Simulation summary

According to HISS, CdZn3STe3 (space group Amm2, #38) has a computed band gap of 2.02 eV. According to B3LYP, Zn2SnGeN4 (space group I-4) has a computed smallest direct gap of 2.272 eV, a shear modulus (Hill average) of 86.98 GPa, a Young's modulus (Hill average) of 219.6 GPa, an elastic constant C11 of 221.0 GPa, an elastic constant C12 of 114.3 GPa and an elastic constant C13 of 121.5 GPa. At the r2SCAN level, ordered Zr0.5Ti0.5Zn2 (space group F-43m, #216) shows a volume of 15.7 Å³ per atom. At the PET-MAD-S 1.6 (machine-learned potential) level, MgCdSi2P4 (space group I-4, #82) (ε_biax = -1.2% in the (001) plane) shows a lowest optical phonon at the zone centre (negative if imaginary) of 91.37 cm⁻¹.